Compound	Space group	Case	Method	Formation energy [eV per atom]
bismuth niobium oxide BiNb3O10	Fddd, orthorhombic	-	r2SCAN	-2.23
gallium antimonide GaSb5	Cm, monoclinic	NSP calculation	r²SCAN+rVV10	-0.03
copper hafnium iodide Cu2HfI6	P-3, trigonal	-	r²SCAN+rVV10	-0.60
MgBeAl2Si2N6	Cm, monoclinic	-	r2SCAN	-1.43
B3S4Cl	Cmc2_1, orthorhombic	-	r2SCAN	-0.61
Tl2VO4(AsO4)	Amm2, orthorhombic	-	r²SCAN+rVV10	-1.50
LuNiB4	Pbam	-	r2SCAN	-0.59
Ba8Nb8C7N8	P-4m2, tetragonal	-	r2SCAN	-0.85
BaHf4N6	P2/m	-	r2SCAN	-1.78
Hf4SiC2	Cmcm	-	r2SCAN	-0.91
YMgO	Cmce	-	r2SCAN	-2.13
ordered Hg0.5Cd0.5O	C2/m, monoclinic	-	HSE06+D3	-0.70